formula, symmetry, case, theory, remark, result
Ag1 Ba2 Cu1 F2 Te2, P4̄m2, -, DFT (PBEsol), without LO-TO splitting, highest zone-center phonon 240 cm-1
Al1 Ga1 O8 Pt1 Tl6, F4̄3m, -, EV93, doubtful, electron effective mass 0.16 m_e
Bi1 Se2, P1̄, 3 GPa, rVV10, -, lattice constant a 4.061 Å; lattice constant b 5.719 Å; lattice constant c 7.803 Å; density 7.309 g/cm³; mean distance to the nearest neighbour 2.653 Å; shortest distance from Bi to its first shell of neighbours 2.755 Å
Fe2 Ni1 Pt2 Rh3, Pmm2, keeping the Fe₂Co₃Pt₂Ni lattice, DFT (r2SCAN), -, mean distance to the nearest neighbour 2.442 Å; mean distance from the Rh site to its 13 nearest neighbours 2.652 Å